- HfO2/SiO2 bilayer on (001)-oriented Si0.75Ge0.25 epitaxially strained to the Si lattice, mean line of the regular Ge atoms inside the Si0.75Ge0.25 in a stack: PBEsol on HSE06 geometries (remark: one small model of the interface; the alloy is an ordered stand-in) standard deviation over atoms of the initial-state Ge 2p shift 0.04 eV